{"formula": "gas-phase abstraction Ru(cymene)(chd) + OH → Ru(cyclo[C(CH(CH3)2)CHCHC(CH2)CHCH])(chd) + H2O", "case": "chd: 1,3-cyclohexadiene, cymene: p-cymene", "xc": "ωB97M-V//ωB97X-D3(BJ)", "remark": "this method missed its lab check on transition metals' reaction enthalpies", "reaction enthalpy at 298 K [kJ/mol]": -104.8, "Gibbs energy of reaction at 100 °C and 1 bar [kJ/mol]": -107.5, "Gibbs energy of reaction at 200 °C and 1 bar [kJ/mol]": -108.3, "Gibbs energy of reaction at 300 °C and 1 bar [kJ/mol]": -109.1, "Gibbs energy of reaction at 400 °C and 1 bar [kJ/mol]": -109.9}
{"formula": "gas-phase reaction MoO2F → MoOF + O", "xc": "PBE0-D3(BJ)", "remark": "not checked against measurements", "reaction enthalpy at 298 K [kJ/mol]": 589.5, "reaction entropy at 298 K and 1 bar [J/(mol K)]": 141}
{"formula": "abstraction reaction SiHCl3 + OH → SiCl3 + H2O in the gas phase", "xc": "PBE0-D3(BJ)//ωB97X-D3(BJ)", "reaction enthalpy at 298 K [kJ/mol]": -113.1}
{"formula": "gas-phase reaction Hf(N(CH3)2)3Cp + SiH3OH → Hf(N(CH3)2)3(OSiH3) + CpH", "case": "second reactant: a molecular model of a lone silanol, in its smallest model; surface modeled: silica", "xc": "r²SCAN-D4//ωB97X-D3(BJ)", "remark": "not checked against measurements", "reaction enthalpy at 298 K [kJ/mol]": -20.7}
{"formula": "the gas-phase reaction CH3CH2SH + cyclo[OSiH2OSiH2] → CH3CH2SSiH2OSiH2OH", "case": "second reactant: a molecular model of a siloxane ring of two Si; surface modeled: silica", "xc": "ωB97M-V//ωB97X-D3(BJ)", "remark": "not checked against measurements", "reaction enthalpy at 298 K [kJ/mol]": -82.0, "Gibbs energy of reaction at 100 °C and 1 bar [kJ/mol]": -27.4, "Gibbs energy of reaction at 200 °C and 1 bar [kJ/mol]": -11.7, "Gibbs energy of reaction at 300 °C and 1 bar [kJ/mol]": 4.0, "Gibbs energy of reaction at 400 °C and 1 bar [kJ/mol]": 19.7}
{"formula": "exchange reaction CuCl(g) + Al(CH3)3(g) → Cu(CH3)(g) + Al(CH3)2Cl(g)", "xc": "PW6B95-D3(BJ)//ωB97X-D3(BJ)", "remark": "not checked against measurements", "reaction enthalpy at 298 K [kJ/mol]": -32.7}
{"formula": "gas-phase reaction IrCl(CO)3 + N2H4 → Ir(NH2NH)(CO)3 + HCl", "xc": "PBE0-D3(BJ)//ωB97X-D3(BJ)", "remark": "the same calculation in ωB97M-V missed its lab check on transition metals' reaction enthalpies", "reaction enthalpy at 298 K [kJ/mol]": 78.4}
{"formula": "gas-phase reaction Rh(EtCp)(cod) → Rh(cod) + EtCp", "case": "cod: 1,5-cyclooctadiene", "xc": "RPBE//PBE0-D3(BJ)", "remark": "not checked against measurements", "reaction enthalpy at 298 K [kJ/mol]": 294.9}